DFT results

tetragonal In2FeSe4 [I-42m]
functional: TM
net magnetic moment: 0.57 μB per atom

cubic GaCoFeTi [F-43m], V_Fe^{×} center, 32-atom cell, from the pure elements
functional: PET-OMat-S (machine-learned potential)
formation energy: 0.80 eV

AlPd4Sc5, thin (101)-oriented layer, about 10 Å thick ({510} on the underlying cubic axes)
functional: PBEsol
work function: 3.81 eV

L12 PtFe3 [Pm-3m], Au_Fe center, 1 in 24
functional: PBEsol
lattice constant a: 3.691 Å
mean distance from the doped site to its 12 nearest neighbours: 2.671 Å
change in volume per atom: 1.476 %

La2Ag2Sn3 [P21/m], neutral La vacancy (12-fold site), 28-atom cell, from the pure elements
functional: SG4
remark: doubtful: it includes the strain energy of another functional's geometry
formation energy: 3.78 eV

rhombohedral Zn3Hg3CdTe7 [R3m], Hg_Zn^{×} center (site 2 of 3), 42-atom cell, from the pure elements
functional: HSE06
formation energy: 0.60 eV

rhombohedral ScMgS2(11-20) [R-3m], 5.4 Å film
functional: r2SCAN
mean distance to the nearest neighbour: 2.545 Å
distance between the film's outermost nuclei: 3.684 Å
shortest distance between two atoms: 2.480 Å

monoclinic Nb5C2(110) [C2/c], 10.0 Å film
functional: r²SCAN+SOC
density of states within about 0.2 eV of the Fermi level: 0.544 states/eV per atom